DFT results

[r2SCAN + T-matrix and Boltzmann transport] 4H-SiC in P63mc, Ba on Si's site, 4H polytype, quasi-cubic (k) Si site, charge -2, no free-carrier scattering, 1e20 defects/cm³ (remark: this method missed its lab check on dopants that give free carriers; the defect's scattering is probably a little low): lattice thermal conductivity at 300 K (perpendicular to c) = 130 W/(m K), lattice thermal conductivity at 300 K (along c) = 116 W/(m K)
[PBEsol (partly with r2SCAN force constants) + T-matrix and Boltzmann transport] wurtzite aluminium nitride, Ge-on-Al substitution, charge -1, defect conc. 1E20 cm-3, w/o free-carrier scattering (remark: the same calculation in r2SCAN missed its lab check on dopants that give free carriers; the defect's scattering is probably a little low): lattice thermal conductivity at 300 K (perpendicular to c) = 94.9 W/(m K), lattice thermal conductivity at 300 K (along c) = 95.5 W/(m K)
[HSE06 (partly with r2SCAN force constants) + T-matrix and Boltzmann transport] corundum (aluminum(III) oxide), Au-on-Al substitution, charge +2, defect conc. 1E20 cm-3, w/o free-carrier scattering (remark: the same calculation in r2SCAN missed its lab check on dopants that give free carriers; the defect's scattering is probably a little low; may not be converged in the phonon mesh): lattice thermal conductivity at 300 K (perpendicular to c) = 23.5 W/(m K), lattice thermal conductivity at 300 K (along c) = 24.5 W/(m K)
[r2SCAN + T-matrix and Boltzmann transport] ZnInGaO₄ (IGZO) in R3m, No. 160, Sc-on-Ga substitution, ordered approximant, 1×10²⁶ neutral defects/m³ (remark: this method missed its lab check; the real, disordered material conducts heat much less well): lattice thermal conductivity at 300 K (perpendicular to c) = 26.6 W/(m K), lattice thermal conductivity at 300 K (along c) = 19.4 W/(m K)
[r2SCAN + T-matrix and Boltzmann transport] C (carbon) in Fd3̄m, No. 227, Ga at a substitutional site, charge -1, defect conc. 1E20 cm-3, w/o free-carrier scattering (remark: this method missed its lab check on dopants that give free carriers): lattice thermal conductivity at 300 K (free paths limited by boundaries to 20 nm) = 62.6 W/(m K), lattice thermal conductivity at 300 K (free paths limited by boundaries to 100 nm) = 167 W/(m K), lattice thermal conductivity at 300 K (free paths limited by boundaries to 1000 nm) = 314 W/(m K)